DFT results

Q: What does r2SCAN+rVV10 give for N_Se substitutional impurity in free-standing monolayer SnSe with a puckered honeycomb lattice (remark: one charge is never the lowest in HSE06 (negative U); such values missed their lab check)?
A: The trap level E_t − E_v (+/0) is 0.11 eV, the trap depth E_c − E_t (+/0) is 1.27 eV, the Fermi-level position of the +1/0 charge-state transition, with the vacuum level as zero is -4.54 eV, the trap level E_t − E_v (0/-) is 0.27 eV, the trap depth E_c − E_t (0/-) is 1.12 eV and the Fermi-level position of the 0/-1 charge-state transition, with the vacuum level as zero is -4.38 eV.

Q: What does DD-r2SCAN give for a vacancy of O next to interstitial H in InGaZnO4 (space group P2/m) (with its cations ordered, on the O site with 3 In + 1 Zn neighbours at a mean 2.12 Å, net spin 1 μB at charge +2 and 0 μB at charge +1, in a metastable form at charge +1) (remark: one charge is never the lowest (negative U); the pair isn't bound at some charges)?
A: The trap level E_t − E_v (2+/+) is 2.92 eV and the trap depth E_c − E_t (2+/+) is 1.16 eV.

Task: estimate the rev-vdW-DF2 result for an adatom of H on free-standing monolayer 1T-HfSe2 (remark: depends on the cell's size; the same atoms are lower as another defect; one charge is never the lowest in HSE06 (negative U); such values missed their lab check).
Answer: trap level E_t − E_v (0/-) 0.65 eV, trap depth E_c − E_t (0/-) -0.08 eV and Fermi-level position of the 0/-1 charge-state transition, with the vacuum level as zero -5.05 eV

Q: What does DD-r2SCAN give for a cobalt interstitial in m-HfO2 (net spin 0 μB at charge -1 and 1 μB at charge -2) (remark: one charge is never the lowest (negative U))?
A: The trap level E_t − E_v (-/2-) is 6.01 eV and the trap depth E_c − E_t (-/2-) is 0.57 eV.

Task: estimate the r2SCAN+rVV10 with HSE06 band edges result for Ta on Al's site in In3AlAs4 (space group P-43m) (an ordered alloy) (remark: spin-orbit coupling matters here, and is left out; less sure for a partly filled d or f shell).
Answer: trap level E_t − E_v (2+/+) 0.53 eV, trap depth E_c − E_t (2+/+) 0.50 eV, trap level E_t − E_v (+/0) 0.83 eV and trap depth E_c − E_t (+/0) 0.21 eV

Q: What does G₀W₀@r2SCAN + r2SCAN relaxation energies give for gallium substituting for beryllium in wurtzite BeO (space group P63mc) (remark: an unsure finite-size correction; the host's gap may be too narrow; not converged with the cell's size; not checked against measurements)?
A: The trap level E_t − E_v (-/3-) is 9.71 eV.

Task: estimate the rev-vdW-DF2 result for Ti interstitial impurity inside a free-standing trigonal-prismatic (2H) MoS2 monolayer (remark: such values missed their lab check).
Answer: trap level E_t − E_v (-/2-) 2.17 eV, trap depth E_c − E_t (-/2-) -0.45 eV and Fermi-level position of the -1/-2 charge-state transition, with the vacuum level as zero -3.99 eV

Q: What does rev-vdW-DF2 give for Be on B's site in free-standing monolayer h-BN (remark: depends on the cell's size; such values missed their lab check)?
A: The trap level E_t − E_v (+/0) is -0.48 eV and the Fermi-level position of the +1/0 charge-state transition, with the vacuum level as zero is -6.45 eV.

Task: estimate the r²SCAN result for calcium substituting for silicon in 4H-SiC (on the quasi-cubic site of Si, net spin 1 μB at charge -1 and 0 μB at charge -2) (remark: this method missed its lab check).
Answer: trap level E_t − E_v (-/2-) 1.27 eV and trap depth E_c − E_t (-/2-) 1.34 eV

Q: What does HSE give for manganese substituting for zinc in ZnO (in its lowest form at each charge) (remark: not checked against measurements)?
A: The trap level E_t − E_v (2+/+) is 0.19 eV, the linear pressure coefficient of ε(+2/+1) − E_VBM is -22 meV/GPa and the ∂(E_CBM − ε(+2/+1))/∂P is 39 meV/GPa.

Q: What does HSE give for F_ad on free-standing ML SnO (remark: such values missed their lab check)?
A: The trap level E_t − E_v (+/-) is 1.56 eV, the trap depth E_c − E_t (+/-) is 2.43 eV and the Fermi-level position of the +1/-1 charge-state transition, with the vacuum level as zero is -4.54 eV.

Q: What does rev-vdW-DF2 give for free-standing single layer of 1T-PtS2 with one adsorbed oxygen atom (remark: such values missed their lab check)?
A: The trap level E_t − E_v (0/-) is 2.14 eV, the trap depth E_c − E_t (0/-) is -0.38 eV and the Fermi-level position of the 0/-1 charge-state transition, with the vacuum level as zero is -4.42 eV.

Task: estimate the r²SCAN result for magnesium substituting for aluminum paired with fluorine substituting for oxygen in alpha-Al2O3 (in its lowest form at each charge) (remark: the pair may not be bound; one charge would lose its carrier to a band; not checked against measurements).
Answer: trap level E_t − E_v (0/2-) 7.22 eV, linear pressure coefficient of ε(0/-2) − E_VBM 21 meV/GPa and ∂(E_CBM − ε(0/-2))/∂P 29 meV/GPa

Task: estimate the DD-RSH-CAM + a hydrogenic model with r2SCAN's band mass result for La on Zn's site in Zn2SnO4 (space group P4122) (on the 4c site with 4 O neighbours at a mean 1.99 Å) (remark: less sure for a partly filled d or f shell; the host's gap may be too wide; this method missed its lab check).
Answer: trap level E_t − E_v (+/0) 4.75 eV and trap depth E_c − E_t (+/0) 0.03 eV

Task: estimate the HSE result for a tantalum interstitial in 2H-MoSe2 (remark: a lower state may be missing; spin-orbit coupling matters here, and is left out; less sure for a partly filled d or f shell; a charge may not be stable; this method missed its lab check).
Answer: trap level E_t − E_v (3+/2+) 0.17 eV and trap depth E_c − E_t (3+/2+) 1.25 eV

Task: estimate the HSE result for Zn on La's site in hexagonal La2O3 (space group P-3m1) (net spin 0 μB at charge -1 and 1 μB at charge -2) (remark: one charge is never the lowest (negative U); the host itself traps this carrier about as well).
Answer: trap level E_t − E_v (-/2-) 4.89 eV and trap depth E_c − E_t (-/2-) 0.35 eV